Simulation summary

| formula | symmetry | system | method | remark | result |
|---|---|---|---|---|---|
| orthorhombic cadmium zinc selenide CdZnSe₂ | Pmc2₁ | neutral Cd vacancy, cell size N_atoms = 32 | RPBE | doubtful: the moment doesn't fit the electron count, so bands are partly filled on this k-mesh | net spin moment of the cell 1.25 μB; largest spin moment on one atom 0.253 μB |
| Ni2MgSn | Fm-3m | (110) surface, 6.5 Å film | r2SCAN | - | density of states within about 0.2 eV of the Fermi level 0.570 states/eV per atom |
| CsK3Cl4 | Pm-3m | - | rSCAN | - | mean electron effective mass 0.46 m_e |
| NiAs-type BiNi | P6₃/mmc | - | PBE | - | density of states within about 0.2 eV of the Fermi level 0.624 states/eV per atom; mean Fermi velocity 6.330 10⁵ m/s |
| rhombohedral B₂NP | R3m | neutral B-on-N antisite, supercell size: 28 atoms, reference: pure elements | PBEsol | - | formation energy 2.12 eV |
| trigonal Ga₄TeSe₃ | P3m1 | Se-site Cl (site 2 of 3), substituted fraction x = 1/12 | RPBE+D3 | doubtful | net spin moment of the cell 0.111 μB; largest spin moment on one atom 0.007 μB |
| lithium chloride LiCl | - | slab cut parallel to the (101̄0) plane, thickness ≈ 14 Å | PBE | - | lattice constant a 3.933 Å; lattice constant b 6.285 Å; mean distance to the nearest neighbour 2.333 Å; height between the outermost atoms 11.39 Å |
| hexagonal intermetallic ZrOs₂ | P6₃/mmc | Zr-site W, substituted fraction x = 1/12 | PET-OMat-S (machine-learned potential) | - | substitution energy 2.25 eV |
| (001) orthorhombic intermetallic Co₃Cu₂ surface | Immm | slab thickness = 12.6 Å | r2SCAN | - | net magnetic moment 1.08 μB/atom |
| Y2Sc3N5 | R-3m | neutral Y vacancy, 30-atom cell | LDA | - | mean outward shift of the defect site's first shell of neighbours 0.171 Å; largest shift of a host atom 0.174 Å |
| (100) orthorhombic manganese vanadium phosphide MnVP₂ surface | Pmn2₁ | slab thickness = 9.2 Å | PBE | doubtful | density of states within about 0.2 eV of the Fermi level 0.841 states/eV per atom |
| fcc Cu | - | neutral H interstitial, supercell size: 27 atoms, reference: pure elements | PBEsol | - | formation energy 0.32 eV |
| monoclinic MgP₂TiS₆ | C2 | nanosheet, 2-layer-thick film | PBE+rVV10L | not the ground state | density of states at the Fermi level 0.347 states/eV per atom; spin polarisation near the Fermi level 48.99 %; largest spin moment on one atom 1.236 μB |
| orthorhombic lutetium lanthanum telluride LuLaTe₆ | Amm2 | - | vdW-DF-C09 | doubtful: it includes the strain energy of another functional's geometry | formation energy -0.96 eV/atom |
| (100) monoclinic Na₅Cl₃I₂ surface | C2/m | slab thickness = 18.4 Å | PBE | - | electron affinity 3.01 eV |
| trigonal strontium indium aluminum antimonide SrInAl₂Sb | P3m1 | - | PBEsol | - | density of states within about 0.2 eV of the Fermi level 0.317 states/eV per atom |
| monoclinic TiHg₄GeSe₈ | C2 | - | PBE0 | doubtful: it includes the strain energy of another functional's geometry | energy of mixing from Hg2GeSe4 and Hg2TiSe4 in the I-4 structure 0.642 meV/atom |
| (100) orthorhombic cadmium zinc telluride CdZnTe₂ surface | Pmn2₁ | slab thickness = 9.0 Å | RPBE | - | calculated band gap 1.90 eV |
| HgZn3S2Se2 | Amm2 | Sb substituting for S (next to 4 Zn), 12.5% Sb | PBE+D3 | doubtful: a missing or small moment may come from starting with too little spin, or none | net spin moment of the cell 0.158 μB; largest spin moment on one atom 0.023 μB |
| (112̄0) rhombohedral VLiOS surface | R3m | slab thickness = 7.4 Å | PBEsol | doubtful: the cells may differ in a second way, such as a distortion that only some of them made, so their differences needn't come from the stated change | mean distance to the nearest neighbour 1.961 Å; distance between the film's outermost nuclei 7.678 Å; shortest distance between two atoms 1.787 Å |
| (101̄0) hexagonal ZrSiC₂ surface | P6₃mc | slab thickness = 8.5 Å | PBE | doubtful: it includes the strain energy of another functional's geometry | surface energy 1.15 J/m2 |
| monoclinic intermetallic WMo | C2/m | W-site vanadium (next to 4 Mo and 4 W), substituted fraction x = 1/12 | r2SCAN | - | density of states within about 0.4 eV of the Fermi level 0.503 states/eV per atom |
| tetragonal CdCsIBr₂ | P4/mmm | - | MACE-MPA-0 (machine-learned potential) | doubtful: the cell and its end members may not have kept one structure | energy of mixing from CsCdBr3 and CsCdI3 in the Pm-3m structure 6.710 meV/atom |
| WMoSe4 | Pmma | sheet, 2 layers | PBE+D3(BJ) | - | cleavage energy 0.59 J/m2 |